DFT results

Within HSE06 hybrid DFT, an OH-treated Ga dangling bond (N3 back-bonded) near the SiO₂/GaN interface on the polar faces (interface 1 (SiO₂ on Ga-polar GaN(0001)), 0.7 Å into the GaN) (remark: one site in one model; shallow levels aren't counted; a lower structure may be missing; the passivant also bonds to other atoms; its depth differs with its charge) is found to have a stable charge across the gap of GaN of 0.00 e. a bilayer of MoSiGeN4 (N-Ge-N-Mo-N-Si-N from the bottom) on MoSiGeN4 (N-Si-N-Mo-N-Ge-N from the bottom) in AbBcBbA AcCbCcA stacking (stacking order: bottom → top, anions: uppercase) was studied in rev-vdW-DF2 (remark: not checked against measurements), where its energy relative to AbBcBbA BaAcAaB stacking equals 69.97 meV per unit cell and its interlayer spacing between the facing atomic planes equals 3.397 Å.